DFT results

Within r2SCAN+rVV10 shifted to the HSE06 gap, K4BiF in Cmcm is found to have a computed onset–gap separation (E_onset − E_gap) of 0.28 eV, a photon energy hν at the 10 per micron onset of direct absorption of 1.80 eV, a direct absorption coefficient at 589 nm of 23 per μm and a theoretical maximum power conversion efficiency of a 0.5 μm thick solar cell from direct absorption of 20.5 %.

Within r2SCAN shifted to the HSE06 gap, Na2Pr4O2Cl9 in P21/m (remark: 4f levels left out) is found to have a computed onset–gap separation (E_onset − E_gap) of 0.03 eV, a photon energy hν at the 10 per micron onset of direct absorption of 2.36 eV, a direct absorption coefficient at 589 nm of 2.7 per μm and a theoretical maximum power conversion efficiency of a 0.5 μm thick solar cell from direct absorption of 31.0 %.

Ag3Bi3ZrSe8 in R-3m was studied in r2SCAN shifted to the HSE06 gap with spin–orbit coupling, where its computed onset–gap separation (E_onset − E_gap) equals 0.64 eV, its photon energy hν at the 10 per micron onset of direct absorption equals 1.53 eV, its direct absorption coefficient at 589 nm equals 50 per μm and its theoretical maximum power conversion efficiency of a 0.5 μm thick solar cell from direct absorption equals 12.3 %.

Within r2SCAN shifted to the HSE06 gap, RbRh(PO4)2 in C2/m is found to have a computed onset–gap separation (E_onset − E_gap) of 0.01 eV, a photon energy hν at the 10 per micron onset of direct absorption of 1.15 eV, a direct absorption coefficient at 589 nm of 44 per μm and a theoretical maximum power conversion efficiency of a 0.5 μm thick solar cell from direct absorption of 32.2 %.